{"formula": "a-InGaZnO₄", "case": "Ga atom (bonded to 4 O; 3.24 Å from the defect) at an O vacancy holding one H (charge -1; as H on metal; the missing O was bonded to 2 Ga and 1 Zn; nearest metals Zn at 1.6 Å, Ga at 1.8 Å, Ga at 1.9 Å, Zn at 3.2 Å and In at 3.3 Å)", "xc": "r2SCAN meta-GGA", "remark": "such values missed their lab check; a learned potential made the glass; it may ionize in a larger cell; metals trap two of the electrons, and in HSE06 such forms are almost never as stable as charge +1", "C_Q (e²qQ/h) of ⁷¹Ga [MHz]": 19.9, "quadrupolar asymmetry parameter ηQ": 0.24}